DFT (r2SCAN) predicts that a Σ3(111) grain boundary in Cu has an E_GB of 0.0301 J m⁻², an excess volume per unit grain boundary area of 0.00918 Å and a RA of 0.029 fΩ m². LDA (VASP, on a learned potential's structure, mesh ang: 44) gives a Σ17(530) GB in Mo an E_GB of 2.018 J m⁻².